When the initial uptake of (ethylcyclopentadienyl)(pyrrolyl)ruthenium with no inhibitor on OH-terminated amorphous WO3 (4.1 groups/nm², a model for natively oxidized W) compared to OH-terminated amorphous SiO2 (4.1 groups/nm²) (precursor gas at 10 Pa) is calculated with transition-state theory on r²SCAN+rVV10 (no better than guessing on published processes) (remark: this method missed its lab check on sticking probabilities; first steps on ideal surfaces, not a film's selectivity; one patch of a glass that a learned potential made; the slab has a lower form; this approach missed its lab check on selectivity; uptake on SiO2 is rough), the log10 of the uptake rate on oxidised W over that on SiO2 (250 °C) is 5.8 and the log10 of the uptake rate on oxidised W over that on SiO2 (350 °C) is 4.9.